[DFT (r2SCAN)] InAgCaSr (space group F-43m, #216): interband ε2 (0.5 eV) = 73, interband ε2 (0.75 eV) = 21, interband ε2 (1 eV) = 10, interband ε2 (1.25 eV) = 6.2, interband ε2 (1.5 eV) = 5.4, interband ε2 (2 eV) = 6.9
[DFT (r2SCAN)] Al4Zn3Ba2Si (space group P-4m2, #115): interband ε2 (3 eV) = 16, interband ε2 (5 eV) = 5.6
[DFT (r2SCAN)] Ni3Cu (space group I4/mmm): interband ε2 (0.5 eV) = 92, interband ε2 (0.75 eV) = 67, interband ε2 (1 eV) = 43, interband ε2 (1.25 eV) = 33, interband ε2 (1.5 eV) = 27, interband ε2 (2 eV) = 17
[DFT (r2SCAN)] GaTiCu2 (space group Fm-3m, #225): interband ε2 (0.5 eV) = 3.3, interband ε2 (0.75 eV) = 11, interband ε2 (1 eV) = 17, interband ε2 (1.25 eV) = 17, interband ε2 (1.5 eV) = 19, interband ε2 (2 eV) = 11
[DFT (r2SCAN)] ZrNi2Sb (space group P63/mmc, #194): interband ε2 (0.5 eV) = 11, interband ε2 (0.75 eV) = 16, interband ε2 (1 eV) = 32, interband ε2 (1.25 eV) = 21, interband ε2 (1.5 eV) = 20, interband ε2 (2 eV) = 18
[DFT (r2SCAN)] Pt3NiCa2Ge4 (space group P-4m2, #115): interband ε2 (0.5 eV) = 70, interband ε2 (0.75 eV) = 58, interband ε2 (1 eV) = 37, interband ε2 (1.25 eV) = 28, interband ε2 (1.5 eV) = 24, interband ε2 (2 eV) = 12
[DFT (r2SCAN)] InHf2Mg (space group P4/mmm, #123): interband ε2 (0.5 eV) = 70, interband ε2 (0.75 eV) = 32, interband ε2 (1 eV) = 23, interband ε2 (1.25 eV) = 15, interband ε2 (1.5 eV) = 18, interband ε2 (2 eV) = 15
[DFT (r2SCAN)] Au2La3Ge4 (space group C2/m, #12): interband ε2 (0.5 eV) = 32, interband ε2 (0.75 eV) = 28, interband ε2 (1 eV) = 25, interband ε2 (1.25 eV) = 24, interband ε2 (1.5 eV) = 23, interband ε2 (2 eV) = 17
[DFT (r2SCAN)] In5AgRh4 (space group P4/mmm, #123): interband ε2 (0.5 eV) = 54, interband ε2 (0.75 eV) = 38, interband ε2 (1 eV) = 25, interband ε2 (1.25 eV) = 21, interband ε2 (1.5 eV) = 18, interband ε2 (2 eV) = 14
[DFT (r2SCAN)] CoFe4Si (space group P4/mmm, #123): interband ε2 (3 eV) = 17, interband ε2 (5 eV) = 6.3
[DFT (r2SCAN)] Ga2In3Ni4 (space group C2/m, #12): interband ε2 (0.5 eV) = 83, interband ε2 (0.75 eV) = 49, interband ε2 (1 eV) = 38, interband ε2 (1.25 eV) = 24, interband ε2 (1.5 eV) = 19, interband ε2 (2 eV) = 16
[DFT (r2SCAN)] Zn6Au5Mg (space group Immm, #71): interband ε2 (0.5 eV) = 142, interband ε2 (0.75 eV) = 65, interband ε2 (1 eV) = 32, interband ε2 (1.25 eV) = 23, interband ε2 (1.5 eV) = 21, interband ε2 (2 eV) = 16
[DFT (r2SCAN)] AgOsTh2 (space group P21/m, #11): interband ε2 (3 eV) = 17, interband ε2 (5 eV) = 8.9
[DFT (r2SCAN)] Al2Ga2Ca (space group I4/mmm, #139): interband ε2 (0.5 eV) = 29, interband ε2 (0.75 eV) = 22, interband ε2 (1 eV) = 14, interband ε2 (1.25 eV) = 14, interband ε2 (1.5 eV) = 19, interband ε2 (2 eV) = 28
[DFT (r2SCAN)] Au3Ag3Pt2 (space group Immm, #71): interband ε2 (0.5 eV) = 69, interband ε2 (0.75 eV) = 33, interband ε2 (1 eV) = 23, interband ε2 (1.25 eV) = 20, interband ε2 (1.5 eV) = 19, interband ε2 (2 eV) = 12
[r2SCAN+rVV10] Ba2GeBi5 (space group I4mm): interband ε2 (0.5 eV) = 51, interband ε2 (0.75 eV) = 39, interband ε2 (1 eV) = 30, interband ε2 (1.25 eV) = 25, interband ε2 (1.5 eV) = 24, interband ε2 (2 eV) = 22
[DFT (r2SCAN)] Au2Y5Si2 (space group Cmce, #64): interband ε2 (0.5 eV) = 67, interband ε2 (0.75 eV) = 44, interband ε2 (1 eV) = 30, interband ε2 (1.25 eV) = 21, interband ε2 (1.5 eV) = 16, interband ε2 (2 eV) = 14
[DFT (r2SCAN)] L12 Fe3Ga (space group Pm-3m): interband ε2 (0.5 eV) = 26, interband ε2 (0.75 eV) = 46, interband ε2 (1 eV) = 61, interband ε2 (1.25 eV) = 48, interband ε2 (1.5 eV) = 49, interband ε2 (2 eV) = 25
[DFT (r2SCAN)] SnPt2Sr5 (space group I4/mcm, #140): interband ε2 (0.5 eV) = 38, interband ε2 (0.75 eV) = 15, interband ε2 (1 eV) = 12, interband ε2 (1.25 eV) = 12, interband ε2 (1.5 eV) = 14, interband ε2 (2 eV) = 15
[DFT (r2SCAN)] Sc5Mg2Pd2Ag (space group P4/mbm): interband ε2 (0.5 eV) = 81, interband ε2 (0.75 eV) = 53, interband ε2 (1 eV) = 33, interband ε2 (1.25 eV) = 22, interband ε2 (1.5 eV) = 17, interband ε2 (2 eV) = 15
[DFT (r2SCAN)] Ir2BaGe2 (space group Fddd, #70): interband ε2 (0.5 eV) = 42, interband ε2 (0.75 eV) = 28, interband ε2 (1 eV) = 23, interband ε2 (1.25 eV) = 16, interband ε2 (1.5 eV) = 12, interband ε2 (2 eV) = 10
[DFT (r2SCAN)] Ti5Sn3Se (space group P63/mcm): interband ε2 (0.5 eV) = 65, interband ε2 (0.75 eV) = 47, interband ε2 (1 eV) = 33, interband ε2 (1.25 eV) = 23, interband ε2 (1.5 eV) = 22, interband ε2 (2 eV) = 16
[DFT (r2SCAN)] Sn6V6Lu (space group P6/mmm, #191): interband ε2 (0.5 eV) = 77, interband ε2 (0.75 eV) = 43, interband ε2 (1 eV) = 39, interband ε2 (1.25 eV) = 28, interband ε2 (1.5 eV) = 22, interband ε2 (2 eV) = 16
[DFT (r2SCAN)] La2Ni4AuGe3 (space group P-4m2): interband ε2 (0.5 eV) = 70, interband ε2 (0.75 eV) = 35, interband ε2 (1 eV) = 28, interband ε2 (1.25 eV) = 19, interband ε2 (1.5 eV) = 19, interband ε2 (2 eV) = 17
[DFT (r2SCAN)] PdCuZn (space group P21/m): interband ε2 (3 eV) = 8.0, interband ε2 (5 eV) = 5.3
[DFT (r2SCAN)] AlAuCu2S4 (space group I-42m, #121): interband ε2 (0.5 eV) = 43, interband ε2 (0.75 eV) = 20, interband ε2 (1 eV) = 9.5, interband ε2 (1.25 eV) = 4.7, interband ε2 (1.5 eV) = 2.0, interband ε2 (2 eV) = 0.59
[DFT (r2SCAN)] In2Pt4YCa (space group P-6m2, #187): interband ε2 (0.5 eV) = 104, interband ε2 (0.75 eV) = 50, interband ε2 (1 eV) = 37, interband ε2 (1.25 eV) = 25, interband ε2 (1.5 eV) = 15, interband ε2 (2 eV) = 12
[DFT (r2SCAN)] Pt6MnMg (space group P4/mmm, #123): interband ε2 (0.5 eV) = 54, interband ε2 (0.75 eV) = 58, interband ε2 (1 eV) = 44, interband ε2 (1.25 eV) = 33, interband ε2 (1.5 eV) = 28, interband ε2 (2 eV) = 23
[DFT (r2SCAN)] CaPt4In6 (space group I-42m): interband ε2 (0.5 eV) = 18, interband ε2 (0.75 eV) = 12, interband ε2 (1 eV) = 9.8, interband ε2 (1.25 eV) = 12, interband ε2 (1.5 eV) = 18, interband ε2 (2 eV) = 17
[DFT (r2SCAN)] SnGaInZn (space group F-43m, #216): interband ε2 (0.5 eV) = 117, interband ε2 (0.75 eV) = 51, interband ε2 (1 eV) = 111, interband ε2 (1.25 eV) = 69, interband ε2 (1.5 eV) = 38, interband ε2 (2 eV) = 13
[DFT (r2SCAN)] CaPd2Cu3 (space group P6/mmm): interband ε2 (3 eV) = 9.7, interband ε2 (5 eV) = 5.0
[DFT (r2SCAN)] NbTiSi2Sb2 (space group P4mm, #99): interband ε2 (0.5 eV) = 29, interband ε2 (0.75 eV) = 16, interband ε2 (1 eV) = 18, interband ε2 (1.25 eV) = 14, interband ε2 (1.5 eV) = 16, interband ε2 (2 eV) = 18